1. TiZnF₆ [R-3]: G₀W₀@r²SCAN G0W0 onset of fast impact ionisation for electrons 12.26 eV, computed G0W0 band gap used for the impact ionization rates 8.23 eV, G0W0 quasiparticle lifetime of electrons 15 eV above the conduction band minimum 4.96 fs
2. SnHfO₄ [Cmmm]: G₀W₀@r²SCAN G0W0 onset of fast impact ionisation for electrons 10.99 eV, computed G0W0 band gap used for the impact ionization rates 4.71 eV, G0W0 onset of fast hole-initiated impact ionisation 16.1 eV, G0W0 quasiparticle lifetime of electrons 15 eV above the conduction band minimum 2.02 fs
3. cubic CdTe: G₀W₀@r²SCAN G0W0 onset of fast impact ionisation for electrons 6.49 eV, computed G0W0 band gap used for the impact ionization rates 1.73 eV, G0W0 onset of fast hole-initiated impact ionisation 7.7 eV, G0W0 quasiparticle lifetime of electrons 15 eV above the conduction band minimum 0.57 fs [measured: band gap 1.56 eV (0 K)]
4. spinel CdY₂S₄: G₀W₀@r²SCAN G0W0 onset of fast impact ionisation for electrons 7.61 eV, computed G0W0 band gap used for the impact ionization rates 2.70 eV, G0W0 onset of fast hole-initiated impact ionisation 11.4 eV, G0W0 quasiparticle lifetime of electrons 15 eV above the conduction band minimum 0.72 fs
5. Y₂GeCl₂ [R-3m]: G₀W₀@r²SCAN G0W0 onset of fast impact ionisation for electrons 3.7 eV, computed G0W0 band gap used for the impact ionization rates 0.74 eV, G0W0 quasiparticle lifetime of electrons 15 eV above the conduction band minimum 0.48 fs
6. TiBaF₆ [Fm-3m]: G₀W₀@r²SCAN G0W0 onset of fast impact ionisation for electrons 12.91 eV, computed G0W0 band gap used for the impact ionization rates 9.73 eV, G0W0 quasiparticle lifetime of electrons 15 eV above the conduction band minimum 7.61 fs
7. Zn₄Te₃Se [P-43m]: G₀W₀@r²SCAN G0W0 onset of fast impact ionisation for electrons 6.76 eV, computed G0W0 band gap used for the impact ionization rates 2.26 eV, G0W0 onset of fast hole-initiated impact ionisation 10.9 eV, G0W0 quasiparticle lifetime of electrons 15 eV above the conduction band minimum 0.59 fs
8. KSnO2 [P21/c]: G₀W₀@r²SCAN G0W0 onset of fast impact ionisation for electrons 8.04 eV, G0W0 onset of fast hole-initiated impact ionisation 6.4 eV, G0W0 quasiparticle lifetime of electrons 15 eV above the conduction band minimum 1.05 fs, computed G0W0 band gap used for the impact ionization rates 4.27 eV
9. Bi₂Ge₂O₇ [C2/m]: G₀W₀@r²SCAN G0W0 onset of fast impact ionisation for electrons 8.39 eV, computed G0W0 band gap used for the impact ionization rates 3.72 eV, G0W0 onset of fast hole-initiated impact ionisation 7.6 eV, G0W0 quasiparticle lifetime of electrons 15 eV above the conduction band minimum 1.44 fs
10. Zn₄SeS₃ [R3m]: G₀W₀@r²SCAN G0W0 onset of fast impact ionisation for electrons 8.48 eV, computed G0W0 band gap used for the impact ionization rates 3.02 eV, G0W0 onset of fast hole-initiated impact ionisation 12.7 eV, G0W0 quasiparticle lifetime of electrons 15 eV above the conduction band minimum 0.71 fs
11. BaSI [Immm]: G₀W₀@r²SCAN G0W0 onset of fast impact ionisation for electrons 9 eV, computed G0W0 band gap used for the impact ionization rates 4.29 eV, G0W0 onset of fast hole-initiated impact ionisation 9.9 eV, G0W0 quasiparticle lifetime of electrons 15 eV above the conduction band minimum 0.83 fs
12. Zn₄TeS₃ [R3m]: G₀W₀@r²SCAN G0W0 onset of fast impact ionisation for electrons 7.91 eV, computed G0W0 band gap used for the impact ionization rates 1.52 eV, G0W0 onset of fast hole-initiated impact ionisation 11.6 eV, G0W0 quasiparticle lifetime of electrons 15 eV above the conduction band minimum 0.67 fs
13. Sn₂HgMgP₄ [I-4]: G₀W₀@r²SCAN G0W0 onset of fast impact ionisation for electrons 5.17 eV, computed G0W0 band gap used for the impact ionization rates 1.38 eV, G0W0 onset of fast hole-initiated impact ionisation 3.8 eV, G0W0 quasiparticle lifetime of electrons 15 eV above the conduction band minimum 0.47 fs
14. scheelite-type SrMoO4 [I41/a]: G₀W₀@r²SCAN G0W0 onset of fast impact ionisation for electrons 9.9 eV, computed G0W0 band gap used for the impact ionization rates 6.24 eV, G0W0 onset of fast hole-initiated impact ionisation 13.9 eV, G0W0 quasiparticle lifetime of electrons 15 eV above the conduction band minimum 1.36 fs
15. WSe₂ [R3m]: G₀W₀@r²SCAN G0W0 onset of fast impact ionisation for electrons 3.95 eV, computed G0W0 band gap used for the impact ionization rates 1.20 eV, G0W0 onset of fast hole-initiated impact ionisation 4.4 eV, G0W0 quasiparticle lifetime of electrons 15 eV above the conduction band minimum 0.55 fs [measured: WSe2 (layer-type, P63/mmc): band gap 1.2 eV]
16. MoCa₃O₆ [R-3]: G₀W₀@r²SCAN G0W0 onset of fast impact ionisation for electrons 9.26 eV, computed G0W0 band gap used for the impact ionization rates 4.69 eV, G0W0 onset of fast hole-initiated impact ionisation 16.1 eV, G0W0 quasiparticle lifetime of electrons 15 eV above the conduction band minimum 1.25 fs
17. As₄O₆ [Fd-3m]: G₀W₀@r²SCAN G0W0 onset of fast impact ionisation for electrons 9.49 eV, computed G0W0 band gap used for the impact ionization rates 7.09 eV, G0W0 onset of fast hole-initiated impact ionisation 10.0 eV, G0W0 quasiparticle lifetime of electrons 15 eV above the conduction band minimum 1.51 fs [measured: band gap 4.0 eV (senarmontite type)]
18. RhSbAs [P2₁/c]: G₀W₀@r²SCAN G0W0 onset of fast impact ionisation for electrons 3.48 eV, computed G0W0 band gap used for the impact ionization rates 0.77 eV, G0W0 onset of fast hole-initiated impact ionisation 3.4 eV, G0W0 quasiparticle lifetime of electrons 15 eV above the conduction band minimum 0.62 fs [measured: band gap 0.4 eV (ceramic, 300 to 500 K, thermal gap, approximate, resistivity vs temperature)]
19. NaCsS [P4/nmm]: G₀W₀@r²SCAN G0W0 onset of fast impact ionisation for electrons 7.86 eV, computed G0W0 band gap used for the impact ionization rates 4.55 eV, G0W0 onset of fast hole-initiated impact ionisation 8.3 eV, G0W0 quasiparticle lifetime of electrons 15 eV above the conduction band minimum 1.01 fs
20. InSbS₃ [Pnma]: G₀W₀@r²SCAN G0W0 onset of fast impact ionisation for electrons 5.62 eV, computed G0W0 band gap used for the impact ionization rates 2.18 eV, G0W0 onset of fast hole-initiated impact ionisation 4.0 eV, G0W0 quasiparticle lifetime of electrons 15 eV above the conduction band minimum 0.55 fs
21. GaIn₃O₆ [R-3]: G₀W₀@r²SCAN G0W0 onset of fast impact ionisation for electrons 11.26 eV, computed G0W0 band gap used for the impact ionization rates 3.38 eV, G0W0 onset of fast hole-initiated impact ionisation 11.5 eV, G0W0 quasiparticle lifetime of electrons 15 eV above the conduction band minimum 2.94 fs